Simulation summary

formula & symmetry & functional & onset of direct absorption at 1 per μm [eV] & computed onset above band gap [eV] & onset of direct absorption at 10 per μm [eV] & direct absorption at 589 nm [per μm] & efficiency of an ideal solar cell 0.5 μm thick by direct absorption [%] \\
\hline
tetragonal Sr₄CuZnW₂O₁₂ & P4/m, #83 & r²SCAN shifted to the HSE06 gap & 3.23 & 0.26 & 3.44 & 0.00 & 2.4 \\
tetragonal NaHgPS₄ & I4̄, #82 & r²SCAN+rVV10 shifted to the HSE06 gap & 3.73 & 0.40 & 3.84 & 0.00 & 0.4 \\
trigonal scandium tungsten rhenium oxide (ScWReO₈) & P3m1, #156 & r²SCAN+rVV10 shifted to the HSE06 gap & 4.81 & 0.10 & 5.41 & 0.00 & 0.0 \\
monoclinic Ba₂BS₆ & P2₁/c, #14 & r²SCAN+rVV10 shifted to the HSE06 gap & 3.27 & 0.03 & 3.89 & 0.00 & 2.1 \\
trigonal barium zirconium tin oxide (Ba₃ZrSn₂O₉) & P3̄m1, #164 & r²SCAN shifted to the HSE06 gap & 4.91 & 0.43 & 5.62 & 0.00 & 0.0 \\
monoclinic AgVP₂O₇ & P2₁/c, #14 & r²SCAN+U shifted to the HSE06 gap & 3.29 & 0.07 & 5.61 & 0.00 & 1.9 \\
monoclinic cesium potassium thallium chloride (CsKTlCl₃) & P2₁/m, #11 & r²SCAN+rVV10 shifted to the HSE06 gap & 4.30 & 0.03 & 4.32 & 0.00 & 0.0 \\
orthorhombic NpBr₃Cl & Pmma, #51 & r²SCAN+rVV10 shifted to the HSE06 gap & 2.97 & 0.16 & 4.16 & 0.00 & 4.7 \\
monoclinic BiTiO₃Cl & C2/m, #12 & r²SCAN+rVV10 shifted to the HSE06 gap & 4.07 & 0.29 & 4.31 & 0.00 & 0.0 \\
orthorhombic francium cerium cadmium selenide (FrCeCdSe₃) & Cmcm, #63 & r²SCAN+rVV10 shifted to the HSE06 gap & 3.67 & 0.66 & 4.65 & 0.00 & 1.1 \\
SrCa2CdF8 & Pmmm & r²SCAN shifted to the HSE06 gap & 7.85 & 0.54 & 8.12 & 0.00 & 0.0 \\
monoclinic RbMnGeBr₅ & C2/c, #15 & r²SCAN+U+rVV10 shifted to the HSE06 gap & 3.33 & 0.16 & 3.34 & 0.00 & 2.0 \\
orthorhombic potassium protactinium tungsten oxide (KPaWO₆) & Imma, #74 & r²SCAN shifted to the HSE06 gap & 4.09 & 0.64 & 4.27 & 0.00 & 0.3 \\
orthorhombic lanthanum plutonium oxide (La₃PuO₈) & Cmcm, #63 & r²SCAN shifted to the HSE06 gap & 3.15 & 0.12 & 3.45 & 0.00 & 3.1 \\
tetragonal cobalt protactinium oxide (CoPaO₄) & P4/nbm, #125 & r²SCAN+U shifted to the HSE06 gap & 2.97 & 0.11 & 3.33 & 0.00 & 5.0 \\
Rb2Co(SeO4)2·6H2O & P21/c & r²SCAN+U shifted to the HSE06 gap & 6.09 & 1.44 & 6.96 & 0.00 & 0.0 \\